With rSCAN, we obtain for C6 Nb1 Ta2 V3 in No. 164 a ΔHf of -0.63 eV/atom.

Calculations on Ca1 Pb4 Se5 in No. 87 with PET-OMat-S (machine-learned potential) yield a ΔHf of -0.85 eV/atom.